CuAgLiPS4 (Aem2)
functional: r2SCAN meta-GGA
cell volume per atom: 19 Å3/atom